When In₃GaSe₂S₂ (space group R3m, rhombohedral) ((0001) biaxial strain, ε = +2.4%) is calculated with MACE-MPA-0+D3(BJ) (machine-learned potential), the volume is 28.2 Å³/atom.
We ran PET-MAD-S 1.6 (machine-learned potential) on GaInAsSb (space group P3m1, trigonal) and found that its volume is 28.7 Å³/atom.
We ran EAM (force field) on Mo₆CoAg (space group Pm3̄, cubic) and found that its volume is 16.0 Å³/atom.
When Ga4P3Sb (space group Amm2) (+1.5% uniaxial strain along [100]) is calculated with PET-OMAD-S (machine-learned potential), the volume is 22.2 Å³/atom.
When PbMgSSe (space group P3m1) is calculated with GGA-PBEsol, the volume is 30.0 Å³/atom.
We ran GGA-PBE on BaSrHf₂O₆ (space group Amm2, orthorhombic) (remark: doubtful) and found that its volume is 14.5 Å³/atom.
We ran PBE+U on GdNi9Si4 (space group I4/mcm) and found that its volume is 12.3 Å³/atom.
We ran PET-OMAD-S (machine-learned potential) on BaSrHfZrO₆ (space group F4̄3m, cubic) and found that its volume is 14.2 Å³/atom.